Simulation summary

crystal; space group; functional; result; experiment
Mn3SiC; Cmcm, #63; r2SCAN; "G 91 GPa; modulus of elasticity in tension 236 GPa"; -
Sr7Ta4V2O21; P1, #1; r2SCAN; cell volume per atom 12.8 Å3/atom; -
Cd3ZnCr8S16; P63mc; r2SCAN; "G 37 GPa; modulus of elasticity in tension 97 GPa"; -
ThC; C2/m, #12; r2SCAN; bulk modulus 131 GPa; ThC (Fm-3m): bulk modulus = 109 GPa